When a neutral C vacancy in Ti3AlC (Pm-3m) (C-rich) is calculated with r2SCAN meta-GGA, the formation energy is 2.40 eV. We ran r²SCAN+rVV10 with HSE06 band edges on the point defect F_S in 4H-S2Sn (2b site at fractional coordinates 1/3, 2/3, 0.38, optimal growth conditions for forming this defect) (remark: further charges may be stable) and found that its E_form at the VBM (q = +1) is -0.99 eV and its E_form at the VBM (q = -1) is 3.25 eV. We ran r²SCAN with HSE06 band edges on the point defect F_O in MgO6Ta2 (Pbcn, #60) (Wyckoff position 8d at (0.08, 0.12, 0.59)) and found that its PL band width W(300 K) for hole capture by the 0 state is 0.71 eV. We ran r2SCAN meta-GGA on HKO(11-2) surface (P2_1/c, #14) (terminated by H over O) and found that its change in distance of the outermost H atoms from the slab midplane on relaxation is 0.30 Å.